DFT results

Task: estimate the optB88-vdW//rev-vdW-DF2 result for C2_ads on ruthenium (101̄5) (remark: the same calculation in rev-vdW-DF2 missed its lab check).
Answer: formation energy with CH₄(g) and H₂(g) as reference states 2.05 eV

Task: estimate the transition-state theory on rev-vdW-DF2//r2SCAN+rVV10 (no better than guessing on published processes) result for the initial uptake of bis(acetylacetonato)dioxomolybdenum with no inhibitor on pair of bare Mo(110) and, as its reference, amorphous Ta₂O₅ with 4.7 OH/nm² (P_prec = 10 Pa) (remark: this method missed its lab check on sticking probabilities; first steps on ideal surfaces, not a film's selectivity; one patch of a glass that a learned potential made; the slab has a lower form; this approach missed its lab check on selectivity; uptake on Mo(110) may be too high; uptake on Ta2O5 may be too high).
Answer: lg of the substrate-to-substrate uptake rate ratio, Mo(110) divided by Ta₂O₅, T = 150 °C 0.0, lg of the substrate-to-substrate uptake rate ratio, Mo(110) divided by Ta₂O₅, T = 250 °C 0.0 and lg of the substrate-to-substrate uptake rate ratio, Mo(110) divided by Ta₂O₅, T = 350 °C 0.0

Task: estimate the r2SCAN with half a core hole result for an O atom (neighbours Ga at 1.89 Å (which has 5 O), Zn at 1.97 Å (4 O), Zn at 2.08 Å (5 O), In at 2.18 Å (5 O)) in amorphous multicomponent oxide with In, Ga and Zn cations in a mole ratio of 1:1:2 (pristine structure from quench run 4, 1 eV line broadening, absolute energy scale set by the measured peak of ZnO) (remark: not checked against measurements; a learned potential made the glass).
Answer: O K-edge absorption cross section at the 1st of 3 peaks 0.86 Mb, O K-edge absorption cross section at the 2nd of 3 peaks 1.01 Mb and O K-edge absorption cross section at the 3rd of 3 peaks 0.99 Mb

Task: estimate the a collision-limit estimate on r2SCAN-D4//PBE0-D3(BJ) result for the gas-phase reaction Si(OMe)3(OiPr) → Si(OMe)2(OiPr) + OMe (remark: not checked against measurements).
Answer: log10 of an upper bound on the high-pressure rate constant in s⁻¹ at 200 °C -33.5, log10 of an upper bound on the high-pressure rate constant in s⁻¹ at 300 °C -24.2 and log10 of an upper bound on the high-pressure rate constant in s⁻¹ at 400 °C -17.7